First-principles data

Crystal; Symmetry; Case; Functional; Remark; Ionization potential [eV]
(101̄) monoclinic SnCaSr₂Te₄ surface; P2/m; SrSnTe₂-terminated, with SrCaTe₂ beneath, from the bulk band edges; r2SCAN+rVV10; -; 4.80
InAlSb2; P-4m2; (100) surface, ending in AlSb over InSb, from the bulk band edges; r2SCAN+rVV10; -; 4.90
CrP4; C2/c; (13-1) surface, ending in P over 2 P, from the bulk band edges; r²SCAN; -; 4.76
(001) monoclinic AgRuS₂O₈ surface; C2/m; terminated by half a plane of Ag, with O beneath, from the bulk band edges; r²SCAN; -; 4.91
(130) orthorhombic InBi₃S₆ surface; Cmc2₁; S-terminated, with BiS beneath, from the bulk band edges; r2SCAN+rVV10; -; 5.88
(101̄0) hexagonal Cs₂S₂O₆ surface; P6₃mc; terminated by half a plane of Cs, with O beneath, from the bulk band edges; r²SCAN; -; 5.91
ZnMn2O4; I41/amd; (110) surface, ending in half a plane of Zn over 2 O, from the bulk band edges; r2SCAN+U; -; 5.04
(010) monoclinic MnNiO₂F₂ surface; P2/c; terminated by 2 F, with Ni beneath, from the bulk band edges; HSE06; -; 7.61
(001) orthorhombic Bi₂TeO₆ surface; Cmce; terminated by half a plane of Bi₂Te, with O beneath, from the bulk band edges; r²SCAN; -; 5.48
(100) monoclinic C₂H₆CdO₆ surface; P2₁/c; HO₂-terminated, with C beneath, from the bulk band edges; HSE06; -; 8.28
(111) B20 RuGe surface; -; Ge-terminated, with 3 Ru beneath, from the bulk band edges; r²SCAN; -; 4.92
(111̄) monoclinic KOH·4H₂O surface; P2₁/c; terminated by half a plane of O₂H₂, with 2 H beneath, from the bulk band edges; r2SCAN+rVV10; -; 6.33
(112̄0) hexagonal WTiZnBa₃O₉ surface; P6₃mc; terminated by 2 O, with O beneath, from the bulk band edges; HSE06; -; 6.95
(110) cubic TiFe₂Si surface; Fm3̄m; TiFe2Si-terminated, with TiFe2Si beneath, from the bulk band edges; r²SCAN; -; 4.44
Sm3IrO7; Pm; (12-1) surface, ending in O over O and O, from the bulk band edges; r²SCAN; 4f levels left out; 5.57
(100) monoclinic AlCs₃P₂ surface; P2₁/c; Cs-terminated, with Cs beneath, from the bulk band edges; HSE06; The ionisation energy lies outside the usual range, so it may be wrong; 2.28